First-principles data

dielectric-dependent PBE0 run on amorphous Y0.8Al0.2O1.5 on Si (remark: a learned potential made the glass; this method failed its lab check) finished: computed insulator gap = 6.096 eV
r²SCAN+rVV10 with HSE06 band edges run on Ir(001) on Pb-ended PbTiO3(100) (tetragonal perovskite structure) finished: electron barrier = 1.63 eV
r²SCAN+rVV10 run on In2Ge2O7(010)/CuAlS2(101) interface finished: work of separation = 1.12 J/m², shortest distance across = 1.76 Å, interface dipole = -0.57 eV
r²SCAN+rVV10 with HSE06 band edges run on Pnma ZrPtGe(001) on Ibam Ba2ZnSb2(110) (remark: this method failed a lab check: a barrier's change between two metals on one substrate) finished: electron barrier = 0.24 eV, hole barrier = 0.38 eV
r²SCAN+rVV10 run on ZnSnAs2(110)/Ba2BiSbO6(11-20) interface finished: work of separation = 0.79 J/m², shortest distance across = 1.83 Å, interface dipole = 0.85 eV
r²SCAN+rVV10 with HSE06 band edges run on Mg2Sn(111) with a KO(111) overlayer finished: valence offset (film less substrate) = -3.58 eV, conduction offset (film less substrate) = 0.62 eV
r²SCAN+rVV10 with HSE06 band edges run on InSb(110) with a Sr3SiO5(101) overlayer finished: valence offset (film less substrate) = -2.71 eV, conduction offset (film less substrate) = 2.81 eV
r²SCAN+rVV10 with HSE06 band edges run on W(110)/corundum-structured In2O3(0001) interface finished: electron barrier = -1.15 eV